Calculations on a neutral Sr-on-Pb antisite in Sr3PbTe4 in P4/mmm (32-atom cell) with PBEsol yield a calculated widest gap near the Fermi level of 1.557 eV and a calculated gap between filled and empty levels of 1.557 eV.

With PBEsol, we obtain for In2SiSTe2 in Fmm2 (remark: doubtful: the k-mesh, or the interpolation on it, may be too coarse) a lattice constant a of 5.869 Å and a lattice constant b of 5.668 Å.

With PBEsol, we obtain for PbFe2HfO6 in Pmn21 (remark: not the ground state; doubtful) a formation energy of -1.80 eV per atom.

Calculations on a neutral bromine interstitial in potassium tin tribromide in Cmcm (30-atom cell) with HSE06 yield a calculated widest gap near the Fermi level of 2.288 eV and a calculated gap between filled and empty levels of 0.000 eV.

Calculations on a neutral Ga-on-Sb antisite (site 3 of 8) in GaAl7Sb8 in Cm (32-atom cell, from the pure elements) with HSE06 (remark: doubtful: it includes the strain energy of another functional's geometry) yield a formation energy of 2.47 eV.

Calculations on a fluorine-for-oxygen substitution (2-fold site) in ZnP2O4H4 in Pmma (1 in 16) with r²SCAN+rVV10 yield a calculated widest gap near the Fermi level of 3.801 eV and a calculated gap between filled and empty levels of 0.000 eV.

With r²SCAN-L, we obtain for the (010) surface of ScCoP in Pnma (9.3 Å film) (remark: doubtful: it includes the strain energy of another functional's geometry) a surface energy of 2.03 J/m².

Calculations on a manganese-for-vanadium substitution (site 1 of 3) in V3RuRh4 in Amm2 (1 in 12) with PBEsol yield a density of states within about 0.4 eV of the Fermi level of 0.978 states/eV per atom, a spin polarisation near the Fermi level of 0.88 %, a net spin moment of the cell of 0.213 μB and a largest spin moment on one atom of 1.709 μB.

Calculations on the Ti3InAl2 (110) surface in P4/mmm (4.0 Å film) with PBEsol yield a surface energy of 1.74 J/m².

Calculations on a neutral silicon vacancy (site 5 of 8) in GeSi11 in Fmm2 (36-atom cell, Ge-rich) with PBEsol yield a formation energy of 3.38 eV.

With HSE06, we obtain for a neutral tellurium-on-indium antisite (site 2 of 2) in ordered In0.6Ga0.4Te in C2/m (30-atom cell, from the pure elements) (remark: doubtful: it includes the strain energy of another functional's geometry) a formation energy of 1.19 eV.

With HSE06, we obtain for the (101) surface of GdFe2B2 in I4/mmm (13.4 Å film) a work function of 4.61 eV.

With HSE06, we obtain for cadmium diarsenide in I4122 a calculated widest gap near the Fermi level of 0.953 eV and a calculated gap between filled and empty levels of 0.953 eV. Measurements on CdAs2 (I4122) find a band gap of 1.0 eV (tetragonal).

With r2SCAN, we obtain for Sr3Mg2Al4 in C2/m a density of states within about 0.2 eV of the Fermi level of 0.515 states/eV per atom.

With HSE06, we obtain for a thin (001)-oriented layer of yttrium oxide (about 13 Å thick, with Sc for the outermost Y) a calculated band gap of 4.80 eV.

With optB88-vdW, we obtain for the (10-10) surface of Sc2HfZn6 in P6/mmm (12.9 Å film) a work function of 4.32 eV.

Calculations on orthorhombic SrCuO2 with HISS yield a density of states within about 0.4 eV of the Fermi level of 0.115 states/eV per atom.

Calculations on La4RhAg3 in Pmm2 with r2SCAN yield a calculated band gap of 0.00 eV.

With WC, we obtain for Zr substituting for Ti in Ti3Zn3N in Fd-3m (1 in 12) (remark: doubtful: it includes the strain energy of another functional's geometry) a substitution energy of 0.15 eV.

Calculations on a neutral palladium-on-phosphorus antisite (4-fold site) in Ca2Pt2Pd2P3 in I-4m2 (36-atom cell) with HSE06 yield a density of states within about 0.4 eV of the Fermi level of 0.275 states/eV per atom.

With PBEsol+DMFT, we obtain for a zirconium-for-iridium substitution in D019 MoIr3 (16.7% Zr) a largest lasting moment of a d shell in the paramagnet of 0.193 μB and a largest instantaneous moment of a d shell of 1.789 μB.

Calculations on a tin-for-hafnium substitution in Ca3Hf2TaN6 in C2/m (1 in 6) with r²SCAN+SOC (remark: doubtful: it includes the strain energy of another functional's geometry) yield a substitution energy of 5.58 eV.

Calculations on Ti4N3 in I4/mmm with HISS yield a calculated band gap of 0.00 eV.

With LDA, we obtain for a rubidium-for-cesium substitution in Cs2HgF4 in I4/mmm (10% Rb) a calculated widest gap near the Fermi level of 1.987 eV and a calculated gap between filled and empty levels of 1.987 eV.

Calculations on the TiCoAs (010) surface in Pnma (7.3 Å film) with HSE06 yield a density of states within about 0.2 eV of the Fermi level of 0.399 states/eV per atom.

With HSE06, we obtain for the MnCo4Ni8 (100) surface in C2/m (7.8 Å film) a work function of 4.08 eV.

With PBEsol, we obtain for Bi substituting for Sb (site 2 of 2) in CaRhSb2 in R3m (1 in 16) a density of states within about 0.4 eV of the Fermi level of 0.425 states/eV per atom.

Calculations on a neutral zinc-on-palladium antisite in Pd2NiZn in P4/mmm (32-atom cell) with PBEsol yield a density of states within about 0.4 eV of the Fermi level of 0.923 states/eV per atom.

Calculations on a chromium-for-vanadium substitution in CaV2O5 in Pmmn (1 in 8) with HSE06 (remark: not the ground state) yield a calculated gap between filled and empty levels of 2.183 eV, a net spin moment of the cell of 9 μB and a largest spin moment on one atom of 1.670 μB.

With LDA, we obtain for the (100) surface of TiV2Mn in Immm (7.3 Å film) a work function of 3.69 eV.

With PET-MAD-S 1.6 (machine-learned potential), we obtain for NbMo4WCN5 in Pm a bulk modulus of 262 GPa.

With PBEsol+DMFT, we obtain for Ruddlesden-Popper Sr3Mn2O7 (remark: not the ground state) a largest lasting moment of a d shell in the paramagnet of 2.934 μB and a largest instantaneous moment of a d shell of 3.139 μB.